DFT results

cubic Au₃Cd (Pm3̄m) by r2SCAN with spin–orbit coupling (remark: not checked against measurements) -> electron-phonon coupling constant λ 0.413, transport electron-phonon coupling constant λ_tr 0.453, logarithmic average phonon energy ω_log 6.82 meV
YAu2Si2 (I4/mmm) by RPBE (remark: not checked against measurements) -> electron-phonon coupling constant λ 0.403, transport electron-phonon coupling constant λ_tr (along a) 0.420, transport electron-phonon coupling constant λ_tr (along c) 0.389, logarithmic average phonon energy ω_log 11.4 meV
orthorhombic scandium monogermanide (Cmcm) by RPBE (remark: not checked against measurements) -> electron-phonon coupling constant λ 0.268, transport electron-phonon coupling constant λ_tr (along a) 0.281, transport electron-phonon coupling constant λ_tr (along b) 0.269, transport electron-phonon coupling constant λ_tr (along c) 0.312, logarithmic average phonon energy ω_log 18.3 meV
Ta₃AlC₂ MAX phase by r2SCAN meta-GGA (remark: not checked against measurements) -> electron-phonon coupling constant λ 0.0790, transport electron-phonon coupling constant λ_tr (along a) 0.0771, transport electron-phonon coupling constant λ_tr (along c) 0.0797, logarithmic average phonon energy ω_log 22.4 meV
tetragonal TiPt₈ (I4/mmm) by DFT (PBEsol) (remark: not checked against measurements) -> electron-phonon coupling constant λ 0.319, transport electron-phonon coupling constant λ_tr (along a) 0.335, transport electron-phonon coupling constant λ_tr (along c) 0.342, logarithmic average phonon energy ω_log 13.2 meV
C15 HfMo₂ by r2SCAN meta-GGA (remark: not checked against measurements) -> electron-phonon coupling constant λ 0.277, transport electron-phonon coupling constant λ_tr 0.285, logarithmic average phonon energy ω_log 18.5 meV
epsilon-NiIn (P6/mmm) by r2SCAN meta-GGA (remark: not checked against measurements) -> electron-phonon coupling constant λ 0.182, transport electron-phonon coupling constant λ_tr (along a) 0.201, transport electron-phonon coupling constant λ_tr (along c) 0.192, logarithmic average phonon energy ω_log 15.3 meV
Al2Y (Fd-3m) by r2SCAN meta-GGA (remark: not checked against measurements) -> electron-phonon coupling constant λ 0.351, transport electron-phonon coupling constant λ_tr 0.360, logarithmic average phonon energy ω_log 22.4 meV
half-Heusler MgNiSb (F-43m) by r2SCAN meta-GGA (remark: not checked against measurements) -> electron-phonon coupling constant λ 0.278, transport electron-phonon coupling constant λ_tr 0.266, logarithmic average phonon energy ω_log 17.4 meV
CuAu-type MgIn by RPBE (remark: not checked against measurements) -> electron-phonon coupling constant λ 0.540, transport electron-phonon coupling constant λ_tr (along a) 0.451, transport electron-phonon coupling constant λ_tr (along c) 0.475, logarithmic average phonon energy ω_log 9.48 meV
B2 ScRu (Pm-3m) by DFT (PBEsol) (remark: not checked against measurements) -> electron-phonon coupling constant λ 0.438, transport electron-phonon coupling constant λ_tr 0.408, logarithmic average phonon energy ω_log 18.0 meV
AuGa2 (Fm-3m) by DFT (PBEsol) (remark: not checked against measurements) -> electron-phonon coupling constant λ 0.521, transport electron-phonon coupling constant λ_tr 0.479, logarithmic average phonon energy ω_log 8.91 meV; vs experiment: electron–phonon coupling constant 0.442 (fluorite, single crystal, by McMillan's formula, from measured Tc, assuming mu* = 0.1)
rock-salt yttrium monosulfide (Fm3̄m) by r2SCAN with spin–orbit coupling (remark: not checked against measurements) -> electron-phonon coupling constant λ 0.712, transport electron-phonon coupling constant λ_tr 1.01, logarithmic average phonon energy ω_log 14.6 meV
CaZn2Al2 (I4/mmm) by DFT (PBEsol) (remark: not checked against measurements) -> electron-phonon coupling constant λ 0.307, transport electron-phonon coupling constant λ_tr (along a) 0.287, transport electron-phonon coupling constant λ_tr (along c) 0.318, logarithmic average phonon energy ω_log 18.6 meV
tetragonal yttrium dicarbide (I4/mmm) by DFT (PBEsol) (remark: not checked against measurements) -> electron-phonon coupling constant λ 0.534, transport electron-phonon coupling constant λ_tr (along a) 0.662, transport electron-phonon coupling constant λ_tr (along c) 0.571, logarithmic average phonon energy ω_log 25.5 meV
cubic Li₂AuGa (F4̄3m) by DFT (PBEsol) (remark: not checked against measurements) -> electron-phonon coupling constant λ 0.444, transport electron-phonon coupling constant λ_tr 0.441, logarithmic average phonon energy ω_log 12.7 meV